[r2SCAN on PBEsol geometries] Ru (space group P6_3/mmc), Ag randomly substituted for Ru, concentration of 3.1 per 100 host sites: approximate percentage of the projected density of states at E_F on Ru atoms = 99 %, approximate percentage of the projected density of states at E_F on Ag atoms = 1 %
[r2SCAN on PBEsol geometries] Al2Cu (space group I4/mcm), Ni randomly substituted for Cu, c = 6.2/100 per lattice site, or 19% relative to Cu sites only: approximate percentage of the projected density of states at E_F on Cu atoms = 40 %, approximate percentage of the projected density of states at E_F on Al atoms = 40 %, approximate percentage of the projected density of states at E_F on Ni atoms = 20 %
[r2SCAN on PBEsol geometries] Ir (space group Fm-3m), I randomly substituted for Ir, concentration of 2.9 per 100 host sites: approximate percentage of the projected density of states at E_F on Ir atoms = 99 %, approximate percentage of the projected density of states at E_F on I atoms = 1 %
[r2SCAN on PBEsol geometries] Cu (space group Fm-3m), Zr randomly substituted for Cu, concentration of 5.8 per 100 host sites: approximate percentage of the projected density of states at E_F on Cu atoms = 84 %, approximate percentage of the projected density of states at E_F on Zr atoms = 16 %